First-principles data

Within ωB97X-D3(BJ), the reactant complex of the gas-phase ligand exchange MoOCl3 + SiH3N(CH3)2 → MoO(N(CH3)2)Cl2 + SiH3Cl (multiplicity = 2) is found to have a Mo-Cl distance (bond that the reaction breaks) of 2.31 Å, a Mo-Cl Mayer bond order (bond that the reaction breaks) of 0.93, a Si-N distance (bond that the reaction breaks) of 1.81 Å, a Si-N Mayer bond order (bond that the reaction breaks) of 0.80, a Mo-N distance (bond that the reaction forms) of 2.26 Å and a Mo-N Mayer bond order (bond that the reaction forms) of 0.42.